First-principles data

Compound & Symmetry & System & Theory & Remark & Result \\
\hline
H atom in an interstitial position near the boundary between orthorhombic HfO$_2$(100) and amorphous SiO$_2$ & - & z = 1.5 Å into a-SiO$_2$ (z = 0 at interface 2), nearest bonded atoms 1 O at q = +1, 1 Hf and 1 Si at q = -1 & HSE06 & one site in one model & total spin moment in charge state +1 0.00 μB; H–O bond length, the shortest bond of the H atom, in charge state +1 0.965 Å; net atomic charge on the H atom from IAO population analysis, charge state +1 0.41 e \\
amorphous In-Ga-O with In:Ga = 2:1 & - & In atom (bonded to 6 O; 3.23 Å from the defect) at interstitial H (charge -1; as H on metal; nearest metals Ga at 1.8 Å, In at 1.9 Å, Ga at 2.5 Å, Ga at 2.9 Å and Ga at 3.1 Å) & r2SCAN & such values missed their lab check, which had only other elements; a learned potential made the glass; usually not the lowest form at this charge & ¹¹⁵In NQCC (C_Q) -181 MHz; quadrupolar asymmetry parameter η$_Q$ 0.80 \\
pristine Ir(111) & - & ordered monolayer of the thiol C12H10S (R-SH → RS* + ½ H2, R = biphenyl-4-yl), Γ = 3.93 molecules nm⁻², 2/cell & rev-vdW-DF2 & not checked against measurements; a thicker slab probably binds a little more strongly & energy of reaction per attached molecule starting from the unfunctionalised substrate and the gas (negative if downhill) -2.27 eV; area-normalized reaction energy with respect to the uncoated substrate and the vapor (negative values favorable) -8.9 eV/nm² \\
Si–Si backbond rupture by NH$_2$O⁻ in an aqueous medium at a Si(111) site modeled as a SiF-Si corner of a Si10 cage with H termination & - & microsolvated by 3 extra waters, 1 mol/L etchant, associative route & ωB97M-V/SMD//B3LYP-D4 & this method missed its lab check & free energy of activation ΔG$_{act}$ (25 °C, max. rise from reactants or any prior minimum) 45.2 kJ mol⁻¹; log10 of the reaction rate per bond in 1/s from the Eyring equation at 25 °C with 1 M etchant 4.9 \\
(0001)-oriented α-Al$_2$O$_3$ with a hydroxylated surface (15.3 bridging OH sites/nm²) & - & band of the symmetric C-H stretch of CH3 bonded to Si (2 modes per cell) at the reacting site before the step O-H* + O-SiMe2(NMe2)* → (O)2SiMe2* + HNMe2 (earlier: SiMe2(NMe2)2 binds at O-H and loses NMe2 as HNMe2), 1.4 nm² surface cell & PBEsol & such values missed their lab check in r2SCAN+rVV10 & intensity-weighted harmonic frequency ΣI_iω_i/ΣI_i 2941 cm^-1 \\
protonolysis reaction TaBr$_5$(g) + H$_2$O$_2$(g) → Ta(OOH)Br$_4$(g) + HBr(g) & - & - & transition-state theory with Eckart tunneling on ωB97M-V//ωB97X-D3(BJ) & this method missed its lab check on rates & base-10 logarithm of the high-pressure-limit probability of reaction per collision at 100 °C -6.9; base-10 logarithm of the high-pressure-limit probability of reaction per collision at 200 °C -6.5; base-10 logarithm of the high-pressure-limit probability of reaction per collision at 300 °C -6.2; base-10 logarithm of the high-pressure-limit probability of reaction per collision at 400 °C -5.9 \\
amorphous In-Zn-O with In:Zn = 5:1 & - & O atom (bonded to 4 In; 2.71 Å from the defect) at an O vacancy holding two H (charge 0; as two H on metals; the missing O was bonded to 3 In; nearest metals In at 1.8 Å, In at 2.3 Å, In at 2.4 Å, In at 3.1 Å and In at 3.3 Å) & r2SCAN & not checked against measurements; a learned potential made the glass; with the core hole its sign may differ & O 1s binding energy shift without final-state effects, relative to the O average in the defect-free film -0.04 eV; initial-state O 1s core-level binding energy shift relative to the same atom in the defect-free structure -0.04 eV \\
sp²-hybridized amorphous BN & - & reaction B-N + H2 → B-H + H-N of one molecule with one B-N bond, one bond selected for low TS and product energies, r = 1.51 Å, CN(attacked B) = 3 N, CN(leaving N) = 3 B, angles to the bond at the leaving atom 105° and 135° & transition-state theory on r²SCAN+rVV10 & not checked against measurements; the glass is a bond-switching model; no tunnelling or back reaction & log10 of the frequency factor in s⁻¹ at 25 °C, zero-point term included 12.0; log10 of the rate constant in s⁻¹ from the pre-reaction complex at 400 °C 5.2; base-10 logarithm of the per-bond reaction rate in s⁻¹ under equilibrium with the gas phase (p = 1 bar, T = 400 °C) -1.7; log10 of the frequency factor in s⁻¹ at 400 °C, zero-point term included 12.1; log10 of the rate constant in s⁻¹ from the pre-reaction complex at 900 °C 8.0; base-10 logarithm of the per-bond reaction rate in s⁻¹ under equilibrium with the gas phase (p = 1 bar, T = 900 °C) 1.8 \\
solid Cr(C6H5Cl)(CO)3 (C6H5Cl has SMILES Clc1ccccc1) & - & molecular crystal structure, sp. gr. P212121, primitive cell containing 4 f.u. & PBE0-D4//rev-vdW-DF2 & the same calculation in rev-vdW-DF2 missed its lab check on differences between like compounds; melting and decomposition are ignored; this method overstates metal-organics' vapor pressures, on average over tenfold & log10 vapour pressure (Pa) at 25 °C -1.0; log10 vapour pressure (Pa) at 50 °C 0.3; log10 vapour pressure (Pa) at 100 °C 2.4; log10 vapour pressure (Pa) at 150 °C 4.0; equilibrium sublimation temperature at p = 1 Torr 366 K \\
Zn_Si substitutional defect near the amorphous SiO$_2$–amorphous InGaZnO$_4$ interface, model 2 & - & 1.9 Å from interface 2 in a-SiO$_2$, coordinated by 4 O & TASK & one site in one model; shallow levels aren't counted; includes a wider rearrangement of the stack & stable charge state at the a-InGaZnO$_4$ VBM 0.00 e; equilibrium defect charge in the n-type limit, E$_F$ = E$_C$ of amorphous InGaZnO$_4$ -2 e \\
amorphous indium gallium zinc oxide with an atomic ratio of In:Ga:Zn = 4:1:1 & - & Ga atom (neighbours O at 1.79, 1.86, 1.87 and 1.89 Å; nearest metal Ga at 2.91 Å), pristine, quenched model 6 & r2SCAN & not checked against measurements; a learned potential made the glass & Ga 1s binding energy shift without final-state effects, relative to the Ga average in the defect-free film 0.14 eV \\
polar o-phase HfO$_2$ (Pca2_1) doped with Mg on 3.12% of cation sites, with 1.56% of the O sites vacant for charge compensation and a further 1.56% vacant uncompensated & - & stress-free, one Hf$_{31}$MgO$_{62}$ SQS, monodomain, 1 = long axis, 3 = polarization direction with fluorite as the nonpolar reference & r²SCAN+rVV10 & - & piezoelectric tensor component e33 at fixed internal coordinates 0.58 C/m²; e33 (internal-strain contribution) -1.92 C/m²; clamped-ion C33 441 GPa \\
Ge–Si scission in SiGe by F⁻(aq) with NH$_4$⁺(aq) (cluster model: Ge(SiH$_3$)$_3$-SiH$_3$) & - & 1 M pre-complexed etchant, +3 explicit H2O, direct reaction, no adduct formed & LC-ωPBE-D3(BJ)/SMD//B3LYP-D4 & this method missed its lab check; a lower path may exist; ωB97M-V's barriers for Ge and SiGe are far above those from measured etch rates & free energy of activation ΔG$_{act}$ (25 °C, max. rise from reactants or any prior minimum) 210.7 kJ mol⁻¹; decadic logarithm of the Eyring–Polanyi rate per bond in s⁻¹ at 25 °C with the pre-formed etchant complex at 1 mol dm⁻³ -24.1 \\
gas-phase dissociation La(SMe)3 → La(SMe)2 + SMe & - & - & CCSD(T)//ωB97X-D3(BJ) & not checked against measurements & D_0 3.84 eV \\
otherwise adsorbate-free GaP(110) surface & - & reaction PHC(CH3)3* → PH* + H* + CH2C(CH3)2(g) (β-hydride elimination; the group's β H atom goes to a surface P atom that is bonded to its site) at two bonded surface atoms (Ga-PHC(CH3)3 and P-H), 1.25 nm² supercell & transition-state theory on RPBE//r²SCAN+rVV10 & not checked against measurements & log10 k (k in s⁻¹) at 400 °C -7.0; log10 k (k in s⁻¹) at 550 °C -3.3; log10 k (k in s⁻¹) at 700 °C -0.7 \\
CH3CH(CH3)OH adsorbed on Ru(0001) precovered with 1.3 dmpd per nm² & - & 1.59 nm² cell, dmpd: 2,4-dimethylpentadienyl & r²SCAN+rVV10//rev-vdW-DF2 & the same calculation in rev-vdW-DF2 missed its lab check on clean surfaces; the clean surface's cell may differ in width & shift in adsorption energy vs. the clean surface (positive if weaker) 0.18 eV \\
single interstitial Zn atom in a-SnO$_2$ & - & E$_F$ at midgap & r²SCAN+rVV10 on r²SCAN geometries & not checked against measurements; a learned potential made the glass & most stable charge state 2 e \\
near-interface Ga_Hf in an a-HfO$_2$/a-InGaZn$_4$O$_7$ stack & - & 6.0 Å from interface 2 in a-HfO$_2$, coordinated by 6 O & HSE06 & one site in one model; involves a charge at which the stack's own anions bond to each other; not converged with the cell's size; this method missed its lab check & effective correlation energy U for defect charge q = +2 0.10 eV \\
monoclinic HfO2 & P21/c & Ca on Hf's site next to interstitial Cu, charge -3, atom: O with 2 Hf at 2.05 to 2.06 Å, 1 Cu at 2.07 Å, 1 Ca at 2.28 Å and 1 O at 2.51 Å, 2.1 Å from the defect & HSE06 ΔSCF on r²SCAN geometries & such values missed their lab check & oxygen 1s core-electron binding energy minus its value at the same site in the defect-free lattice -1.40 eV; O 1s BE shift referenced to the mean over O sites in the pristine host -1.66 eV \\
near-interface F-decorated C_Si defect in the polar-face SiO$_2$/4H-SiC stack & - & d = 3.2 Å into 4H-SiC, interface 1: SiO$_2$/Si-face 4H-SiC(0001) & r2SCAN & one site in one model; includes a wider rearrangement of the stack; not checked against measurements & fluorine binding energy referenced to the isolated atom (ε$_F$ = E$_{VBM}$ of 4H-SiC, positive if favorable) 2.62 eV \\
amorphous In-Ga-Zn oxide (In:Ga:Zn = 2:3:1) & - & O atom (bonded to 1 In and 2 Ga; 3.67 Å from the defect) at an O vacancy (charge 0; the missing O was bonded to 2 In and 2 Ga; nearest metals In at 1.9 Å, Ga at 1.9 Å, Ga at 2.4 Å, In at 2.4 Å and In at 3.6 Å) & LAK on r²SCAN geometries & such values missed their lab check; a learned potential made the glass & NQCC C_Q for ¹⁷O 5.24 MHz \\
Pd & Fm-3m & Nb on Pd's site at the 1/2⟨110⟩ edge dislocation, Burgers vector 1/2⟨110⟩, line along ⟨112⟩, glide plane (111), one defect per 9.5 Å of line & PBEsol & the same calculation in r2SCAN missed its lab check in other metals & segregation energy to the dislocation, sign chosen so that positive means attraction 0.06 eV \\
reactant complex of the gas-phase oxidative addition TaHCp2 + SiH4 → TaH2(SiH3)Cp2 & - & spin triplet & ωB97X-D3(BJ) & - & distance between the Si and H atoms whose bond is broken in the reaction 1.48 Å; Mayer bond index of the Si-H bond that the reaction cleaves 0.92; Ta-Si internuclear distance for the bond formed in going from reactants to products 3.97 Å; Mayer bond order for the tantalum–silicon bond established in the course of the reaction 0.06; Ta-H internuclear distance for the bond formed in going from reactants to products 3.38 Å; Mayer bond order for the tantalum–hydrogen bond established in the course of the reaction 0.02 \\
C on O's site with added H near the interface of amorphous HfO2 on amorphous In3GaZn2O8 & - & 2.5 Å into the amorphous In3GaZn2O8 from interface 1 & r2SCAN & one site in one model; one charge is only metastable; the glass itself may hold the carrier; the passivant doesn't stay bonded at the defect; includes a wider rearrangement of the stack; its depth differs with its charge; the same calculation in HSE06 missed its lab check & defect level (+7/+5) above E$_V$ of a-In$_3$GaZn$_2$O$_8$ 1.33 eV; defect level (+5/+3) above E$_V$ of a-In$_3$GaZn$_2$O$_8$ 1.50 eV; defect level (+4/+3) above E$_V$ of a-In$_3$GaZn$_2$O$_8$ -0.43 eV; defect level (+3/-1) above E$_V$ of a-In$_3$GaZn$_2$O$_8$ 1.68 eV \\
pristine Nb(110) & - & ordered monolayer of the phosphonic acid C8H19O3P (R-PO(OH)2 → RPO3H* + ½ H2, R = octyl), Γ = 3.72 molecules nm⁻², 2/cell & BEEF-vdW on rev-vdW-DF2 geometries & not checked against measurements & energy of reaction per attached molecule starting from the unfunctionalised substrate and the gas (negative if downhill) -3.18 eV; work function Φ of the uncoated substrate 4.68 eV \\
a single Mo adatom on Al(111) under 1.5% of biaxial compression & - & - & PBEsol & the same calculation in r2SCAN+rVV10 missed its lab check on metal adatoms; functionals disagree on its spin & E$_{ads}$ (vs. isolated atom, negative = bound) -3.615 eV \\
monoclinic ZrO2 & P21/c & Tc on Zr's site, net spin 2 μB at charge +1 and 3 μB at charge 0 & HISS & such values missed their lab check & emission linewidth at 0 K for electron capture by the +1 charge state 0.63 eV \\
MoN & Pnma, No. 62 & Ar bound to the Mo vacancy & RPBE on rescaled r²SCAN geometries & not checked against measurements; the small cell strains the interstitial, raising its energy & base-10 logarithm of the number of vacancies per host atom needed to bind half of the argon atoms at 100 °C -69.2; base-10 logarithm of the number of vacancies per host atom needed to bind half of the argon atoms at 400 °C -38.3; base-10 logarithm of the number of vacancies per host atom needed to bind half of the argon atoms at 800 °C -24.0 \\
AlRu & Pm$\bar{3}$m, No. 221 & random distribution of Ge on the Al sublattice, c = 25.0/100 per lattice site, or 50% relative to Al sites only & LDA on PBEsol geometries & - & density of states at the Fermi level 0.52 states/(eV atom) \\
AlN(0001), with OH on three in four of the top Al atoms and H2O on the rest & - & Si atom (bonded to 4 Cl, and to O of the surface) of intact adsorbed SiCl4, coverage 1.00 per nm² & HSE06 ΔSCF on r²SCAN+rVV10 geometries & its lab check passed, but had no case like this; the slab has an unscreened polarization field; the surface is metastable, as it has a lower form; partly dissociated, with a bond stretched by over 18%; the slab's own field lowers the top's lines by roughly 0.55 eV against the substrate's; a bond of the surface opens & binding energy E$_b$ of the silicon 2p3/2 level with respect to the vacuum level of the surface without adsorbates (calibrated to one measured line) 108.09 eV \\
gaseous MgCl(NCO) & - & name: chloro(isocyanato)magnesium & binary-encounter-Bethe (BEB) theory on Hartree-Fock orbitals with an ωB97M-V threshold & this method missed its lab check & peak electron-impact TICS 9.70 Å² \\
gaseous Co(MeCp)(chd)⁻ & - & doublet, anion of: (1,3-cyclohexadiene)(methylcyclopentadienyl)cobalt & ωB97X-D3(BJ) & - & ZPE correction 6.334 eV \\